crystal & space group & case & functional & result \\
\hline
Ge$_{2}$SnS$_{3}$ & #59 & - & PET-OMAD-S (machine-learned potential) & highest zone-centre vibration of the computed cell 225.2 cm⁻¹ \\
ScZr3Cu4 & I4/mmm & I4/mmm order with 50% unlike pairs & PET-OMat-S (machine-learned potential) & highest zone-centre vibration of the computed cell 226.9 cm⁻¹; energy relative to the P4/mmm order 4.287 meV/atom \\
LiAg$_{2}$Cl$_{3}$ & #63 & - & MACE-MPA-0+D3(BJ) (machine-learned potential) & highest zone-centre vibration of the computed cell 304.8 cm⁻¹; energy relative to the I4/mmm order -10.93 meV/atom \\
K$_{2}$HgSiTe$_{4}$ & #132 & P-42m order with 0% unlike pairs & DFT (PBEsol) & highest zone-centre vibration of the computed cell 381.6 cm⁻¹; energy relative to the I-42m order 53.55 meV/atom \\
WPd$_{3}$ & #221 & - & DFT (PBEsol) & highest zone-centre vibration of the computed cell 207.4 cm⁻¹; Poisson's ratio (Hill average) 0.372; longitudinal speed of sound in a polycrystal 4.905 km/s; transverse speed of sound in a polycrystal 2.216 km/s; elastic Debye temperature 303.9 K \\
TiIr & #51 & - & MACE-MPA-0 (machine-learned potential) & highest zone-centre vibration of the computed cell 264.7 cm⁻¹ \\
MnCo$_{2}$Al$_{2}$Ga$_{2}$ & #42 & - & PET-OMat-S (machine-learned potential) & highest zone-centre vibration of the computed cell 384.7 cm⁻¹; energy relative to the P4mm order -2.029 meV/atom \\
Zr$_{3}$TiSe$_{8}$ & #44 & - & PET-OMat-S (machine-learned potential) & highest zone-centre vibration of the computed cell 264.1 cm⁻¹; energy relative to the Cmmm order 0.390 meV/atom \\
Li$_{2}$PbSnS$_{2}$Se$_{2}$ & #111 & P2 order with 67% unlike pairs & PET-OMat-S (machine-learned potential) & highest zone-centre vibration of the computed cell 365.5 cm⁻¹; energy relative to the C2 order 8.689 meV/atom \\
K$_{2}$TeI$_{2}$Br$_{2}$ & #136 & - & PET-OMAD-S (machine-learned potential) & highest zone-centre vibration of the computed cell 177.4 cm⁻¹; energy relative to the Fmmm order 11.15 meV/atom \\
Ag$_{2}$ZnCl$_{4}$ & #40 & - & SevenNet-0 (machine-learned potential) & highest zone-centre vibration of the computed cell 259.7 cm⁻¹; energy relative to the I-4 order 19.58 meV/atom \\
Sn$_{2}$GeSe$_{3}$ & #12 & C2/m order & PET-MAD-S 1.6 (machine-learned potential) & highest zone-centre vibration of the computed cell 155.9 cm⁻¹; energy relative to the Immm order -4.232 meV/atom \\
ZrCo$_{2}$Al & #221 & - & DFT (PBEsol) & highest zone-centre vibration of the computed cell 327.7 cm⁻¹; Poisson's ratio (Hill average) 0.335; longitudinal speed of sound in a polycrystal 5.694 km/s; transverse speed of sound in a polycrystal 2.834 km/s; elastic Debye temperature 397.0 K \\
rock salt zinc oxide & #225 & - & optB88-vdW & highest zone-centre vibration of the computed cell 482.6 cm⁻¹ \\
Ag$_{2}$SnSiTe$_{4}$ & #40 & - & PET-MAD-S 1.6 (machine-learned potential) & highest zone-centre vibration of the computed cell 360.9 cm⁻¹; energy relative to the Fmm2 order 80.65 meV/atom \\
CsRbSnI$_{6}$ & #131 & - & DFT-LDA & highest zone-centre vibration of the computed cell 160.0 cm⁻¹; energy relative to the F-43m order 0.341 meV/atom \\
BaMoAsO6 & P-31m & - & PET-OMat-S (machine-learned potential) & highest zone-centre vibration of the computed cell 766.3 cm⁻¹; energy relative to the P312 order 34.33 meV/atom \\
LiMnBiO & Pmma & - & MACE-MPA-0 (machine-learned potential) & highest zone-centre vibration of the computed cell 586.0 cm⁻¹ \\
Pb4SSeTe2 & C2 & - & PET-OMAD-S (machine-learned potential) & highest zone-centre vibration of the computed cell 167.1 cm⁻¹ \\
L12 ScGa$_{3}$ & - & - & MACE-MPA-0 (machine-learned potential) & highest zone-centre vibration of the computed cell 244.7 cm⁻¹ \\